When WRh in Pmma is calculated with LDA, the density of electronic states g(E) within roughly 0.4 eV on either side of the Fermi level is 0.743 states/eV per atom.
When VSb in P6/mmm is calculated with r²SCAN, the formation energy from the elements is -0.15 eV/atom.
We ran PET-OMat-S (machine-learned potential) on VMoC$_2$ in P3m1 (periodic 2/2 multilayer) and found that its compression modulus is 324 GPa.
We ran PBEsol+D3 on Ag$_2$AlGaO$_4$ in P$\bar{6}$m2 (periodic 2/2 multilayer) and found that its average electron effective mass is 0.43 mₑ.
We ran PBEsol on Nb$_2$AlGa in I$\bar{4}$m2 (periodic 1/1 multilayer) and found that its calculated E$_{gap}$ is 0.00 eV.
When Y$_4$PdPtAl$_2$ in Pmm2 (periodic 1/1 multilayer) is calculated with r²SCAN, the density of electronic states g(E) within roughly 0.4 eV on either side of the Fermi level is 0.846 states/eV per atom.
We ran r²SCAN on Sr$_2$VO$_3$ in P$\bar{3}$m1 (remark: not the ground state) and found that its formation energy from the elements is -2.62 eV/atom.
When Mn$_2$Co$_4$SiGe in P4/mmm (periodic 1/1 multilayer) is calculated with MACE-MPA-0 (machine-learned potential), the compression modulus is 194 GPa.